DFT results

TiMoTe4 (P-3m1), As dopant on a Te site (As_{Te}) (site 1 of 4), substitution level 1/24; PET-OMAD-S (machine-learned potential) (remark: doubtful: it includes the strain energy of another functional's geometry); substitution energy 0.72 eV
nine-layer rhombohedral barium ruthenium trioxide, Y dopant on a Ba site (Y_{Ba}) (site 2 of 2), substitution level 1/6; LDA (remark: doubtful: it includes the strain energy of another functional's geometry); substitution energy -0.09 eV
In2Al4As5Sb (P3m1), Ge dopant on an Al site (Ge_{Al}) (site 2 of 4), substitution level 1/16; MACE-MPA-0 (machine-learned potential); substitution energy 1.31 eV
InTe (Fm-3m), Se substituting for Te, 1 in 16; PBEsol (remark: doubtful); substitution energy -0.19 eV
6R-tantalum disulphide, Pt dopant on a Ta site (Pt_{Ta}) (site 1 of 2), substitution level 1/8; mBEEF (remark: doubtful: it includes the strain energy of another functional's geometry); substitution energy 2.87 eV
Ti2Ag (I4/mmm), Cu substituting for Ag, 1 in 9; r2SCAN; substitution energy 0.02 eV
B20 nickel monosilicide, Mg dopant on a Ni site (Mg_{Ni}), substitution level 1/16; PBEsol; substitution energy 2.62 eV
ordered In0.25Al0.75As0.375Sb0.625 (R3m), Ge dopant on a Sb site (Ge_{Sb}) (site 5 of 5), substitution level 1/15; r2SCAN+D3(BJ)-ATM+SOC (remark: doubtful: it includes the strain energy of another functional's geometry); substitution energy 0.89 eV
Ca3PtZn3 (P-1), Ag dopant on a Pt site (Ag_{Pt}), substitution level 1/4; vdW-DF2 (remark: doubtful: it includes the strain energy of another functional's geometry); substitution energy 1.72 eV
In5Ga2Sb7 (I-4m2), Bi dopant on a Sb site (Bi_{Sb}) (site 3 of 4), substitution level 1/14; PBEsol; substitution energy 0.32 eV
SrHgO2 (R-3m), In dopant on a Hg site (In_{Hg}), substitution level 1/7; WC (remark: doubtful: it includes the strain energy of another functional's geometry); substitution energy 0.04 eV
V7Rh (Im-3m), Ru dopant on a Rh site (Ru_{Rh}), substitution level 1/4; TM (remark: doubtful: it includes the strain energy of another functional's geometry); substitution energy 0.03 eV
η-carbide-type Ti3Cu3O, F dopant on an O site (F_{O}), substitution level 1/4; r2SCAN+rVV10; substitution energy 2.33 eV
V3Al2C (P4132), B dopant on a C site (B_{C}), substitution level 1/4; LDA (remark: doubtful: it includes the strain energy of another functional's geometry); substitution energy 0.64 eV
ordered Cd0.75Zn0.25Se0.5Te0.5 (Pmm2), In dopant on a Cd site (In_{Cd}) (site 1 of 3), substitution level 1/12; r2SCAN; substitution energy 0.99 eV
W2NiB2 (Immm), C dopant on a B site (C_{B}), substitution level 1/14; r2SCAN; substitution energy 2.23 eV
L12 MnNi3, Mo dopant on a Mn site (Mo_{Mn}), substitution level 1/8; r2SCAN; substitution energy 0.82 eV
Sc4Pd2NiZn (R-3m), Ag dopant on a Zn site (Ag_{Zn}), substitution level 1/4; PBEsol; substitution energy 0.15 eV
Ta2VN3 (P-6m2), F dopant on a N site (F_{N}) (next to 6 Ta), substitution level 1/12; PBEsol; substitution energy 2.91 eV
ordered Mg3In0.75Ga0.25 (P4/mmm), Au dopant on a Mg site (Au_{Mg}) (site 4 of 5), substitution level 1/48; optB88-vdW (remark: doubtful: it includes the strain energy of another functional's geometry); substitution energy -0.81 eV
BaScTe3 (P-1), Lu dopant on a Sc site (Lu_{Sc}), substitution level 1/6; r2SCAN (remark: doubtful: it includes the strain energy of another functional's geometry); substitution energy -0.32 eV
CrPt6In (P4/mmm), Pb dopant on an In site (Pb_{In}), substitution level 1/4; r2SCAN; substitution energy 1.42 eV
full-Heusler TiNi2Sn, Sb dopant on a Sn site (Sb_{Sn}), substitution level 1/8; PBEsol; substitution energy 0.23 eV
ordered In0.4Ga0.6N (I-4m2), As dopant on a N site (As_{N}) (site 2 of 3), substitution level 1/25; MACE-MPA-0 (machine-learned potential); substitution energy 1.74 eV